DFT results

Mg2NiRh5B2 (No. 127) by DFT-r2SCAN -> magnetic moment per atom 0.15 μB per atom
Na3RuO4 (P2/c) by DFT-r2SCAN -> magnetic moment per atom 0.00 μB per atom
GeICl (No. 156) by r2SCAN+D4 -> magnetic moment per atom 0.00 μB per atom
LaMg2RuO6 (No. 4) by DFT-r2SCAN -> magnetic moment per atom 0.00 μB per atom
ZrCuSiP (No. 129) by DFT-r2SCAN -> magnetic moment per atom 0.00 μB per atom
CsNiH2 (No. 63) by DFT-r2SCAN -> magnetic moment per atom 0.00 μB per atom
MnSiTeO6 (P312) by r2SCAN+U -> magnetic moment per atom 0.00 μB per atom
Ta4NiBe (No. 97) by DFT-r2SCAN -> magnetic moment per atom 0.00 μB per atom
KCrF3 (potassium trifluorochromate(II)) (No. 69) by r2SCAN+U -> magnetic moment per atom 0.00 μB per atom
Fe2As (diiron arsenide) (No. 14) by DFT-r2SCAN -> magnetic moment per atom 0.00 μB per atom
K2ZnMn2O7 (No. 113) by r2SCAN+U -> magnetic moment per atom 0.00 μB per atom
AlSbI6 (No. 12) by r2SCAN+rVV10 -> magnetic moment per atom 0.00 μB per atom